DFT results

When ordered Mg0.5Zn0.5Se (R3m, #160) (at 3 GPa) is calculated with HSE06@PBE, the calculated band-gap energy is 2.85 eV.

When ordered Ge0.5Si0.5O2 (P21/c, #14) (uniaxially strained by +0.5% along [100]) is calculated with PBE, the mean atomic volume is 8.8 Å³/atom.

We ran PET-MAD-S 1.6 (machine-learned potential) on ordered Mo0.5W0.5B4 (C2/m, #12) (uniaxially strained by +1.2% along [001]) and found that its energy difference ΔE with respect to the unstrained lattice is 2.818 meV per atom and its uniaxial stress (tension positive) is 8.735 GPa.

We ran PBE on NbPtS4 (P2/m, #10) and found that its DOS within ~0.2 eV of EF is 0.617 states/eV per atom.

We ran PBEsol on HfSn2SiO8 (Cmmm, #65) and found that its conduction-band effective mass is 0.29 m_0.

We ran MACE-MPA-0 (machine-learned potential) on Co4Ag5Sn3 (P3m1, #156) and found that its lowest zone-centre optic mode frequency (negative when imaginary) is 32.91 cm^-1.

When YScV2Si4S4 (I4mm, #107) ((001) plane strained biaxially by +0.8%) is calculated with PET-MAD-S 1.6 (machine-learned potential), the energy difference ΔE with respect to the unstrained lattice is 1.606 meV per atom and the average in-plane normal stress (+ tensile, − compressive) is 1.988 GPa.

When TaPtS4 (P2/m) is calculated with LDA (remark: doubtful: it includes the strain energy of another functional's geometry), the formation energy from the elements is -0.71 eV per atom.

When ordered In0.5Ga0.5S0.125Se0.875 (P3m1, #156) is calculated with PBEsol+D3, the conduction-band effective mass is 0.11 m_0.

We ran PBE on MoC2 (P6222, #180) (remark: doubtful: it includes the strain energy of another functional's geometry) and found that its formation energy from the elements is 1.20 eV per atom.

When AgSn (P3m1, #156) is calculated with PBEsol, the formation energy from the elements is 0.07 eV per atom.

When InGa2PAs2 (Imm2) (-1% biaxial strain in the (001) plane) is calculated with HSE06@PBE, the calculated band-gap energy is 1.11 eV.

When titanium nickelide (TiNi) (Pmma, #51) (at 9 GPa) is calculated with PET-OMAD-S (machine-learned potential), the ΔH relative to the CsCl structure type is -39.18 meV per atom.

We ran PET-OMat-S (machine-learned potential) on W3Ta4 (R-3m) and found that its elastic tensor component C11 is 258.9 GPa, its elastic tensor component C12 is 197.6 GPa, its elastic tensor component C13 is 158.4 GPa, its elastic tensor component C33 is 332.4 GPa and its elastic tensor component C44 is -11.26 GPa.

When ordered NaAuTe0.5Se0.5 (P4mm, #99) (at 0.5 GPa) is calculated with PET-MAD-S 1.6 (machine-learned potential), the lowest zone-centre optic mode frequency (negative when imaginary) is -61.18 cm^-1.

When AlBP2 (C2/m, #12) (at 8 GPa) is calculated with optB88-vdW, the mean atomic volume is 13.8 Å³/atom.